Calculated properties

MgCu2-type NdPt2 (100) on a tetragonal ZnGa2Se4 (100) substrate / r2SCAN+rVV10 / shortest nearest-neighbor distance across the interface 2.49 Å / interface dipole potential step ΔV -2.60 eV
Pbam Bi2Al4O9(010) on Cmc21 Bi2SiO5(100) / r2SCAN+rVV10 / shortest nearest-neighbor distance across the interface 2.21 Å / interface dipole potential step ΔV -2.68 eV
B2 LiTl (110) on a hexagonal AlN (11-20) substrate / r2SCAN+rVV10 / shortest nearest-neighbor distance across the interface 1.94 Å / interface dipole potential step ΔV -0.402 eV
monoclinic CuAl (001) on an orthorhombic Ba2In2O5 (100) substrate / r2SCAN+rVV10 / shortest nearest-neighbor distance across the interface 1.78 Å / interface dipole potential step ΔV 0.576 eV